* AlN(10-10) with NH2 on every surface Al and H on every surface N, one per atom, reaction N-H* + ZnEt2 → N-ZnEt* + C2H6 (first ligand exchange), 0.93 nm² cell: RPBE//r²SCAN+rVV10 (remark: not checked against measurements) adsorption energy before reaction (negative if bound) 0.54 eV, reaction energy (from the separated reactants to the separated products) -0.61 eV, reaction energy (from the separated reactants to the separated products, at the best site found) -0.73 eV, reaction energy (from the separated reactants to the adsorbed products, before desorption) -0.33 eV, desorption energy of the gaseous product -0.28 eV
* elementary step *CH3CH2C → *CH3CHC + *H on the Ni/Si-terminated (010) facet of NiSi in the cell setting with b < a < c: optB88-vdW//rev-vdW-DF2 (remark: the same calculation in rev-vdW-DF2 missed its lab check) activation barrier from the adsorbed reactant 0.65 eV